compound  space group  system  theory  lithium interstitial migration energy along the most favorable pathway (machine-learning potential) [eV]
boron carbide (B4C)  Cm, No. 8  ion: Li, by: interstitial, directions: 1  a learned potential (on structures that it relaxed and DFT didn't)  1.30